Computed values

According to transition-state theory on rev-vdW-DF2//r²SCAN+rVV10 (no better than guessing on published processes), the initial uptake of tetrakis(ethylmethylamido)hafnium after the inhibitor butylphosphonic acid (100 Pa; a layer with a one-molecule gap in each cell wherever it stays) on Cu(111) (clean) vs. a-SiO2 (4.1 OH nm⁻²) (gas-phase precursor at a pressure of 10 Pa) (remark: this method missed its lab check on sticking probabilities; first steps on ideal surfaces, not a film's selectivity; one patch of a glass that a learned potential made; the limits are for a further step that takes 1 s or no time; the slab has a lower form; this approach missed its lab check on selectivity; uptake on Cu(111) is rough; uptake on SiO2 may be too high) has a lower estimate of log10 of the relative uptake rate, Cu(111) vs. SiO2, at T = 150 °C of -47.5, a lower estimate of log10 of the relative uptake rate, Cu(111) vs. SiO2, at T = 250 °C of -40.3, a lower estimate of log10 of the relative uptake rate, Cu(111) vs. SiO2, at T = 350 °C of -35.3, an upper bound of log_10(r_Cu(111)/r_SiO2), r = uptake rate, at 150 °C of -25.6, an upper bound of log_10(r_Cu(111)/r_SiO2), r = uptake rate, at 250 °C of -22.6 and an upper bound of log_10(r_Cu(111)/r_SiO2), r = uptake rate, at 350 °C of -20.5.